Within r2SCAN, bcc Mo Σ5 (310)[001] symmetrical tilt grain boundary with V impurity (solute at the Mo site with the most free volume, 1 atom per 0.78 nm²) (remark: this method missed its lab check) is found to have an energy of the segregated solute minus that of the solute on a substitutional site in bulk Mo of 0.25 eV.